Calculated properties

1. NaLi₂N₃O₆ (No. 44): GGA-PBEsol (remark: doubtful: it includes the strain energy of another functional's geometry) ΔHf -0.96 eV per atom
2. defect chalcopyrite CdGa₂Se₄: GGA-PBE ΔHf -0.62 eV per atom
3. CrMnTe₂ (No. 164): GGA-PBEsol ΔHf 0.01 eV per atom
4. 1T-TiSe₂, sheet, 4-layer slab: GGA-PBEsol work function Φ 5.41 eV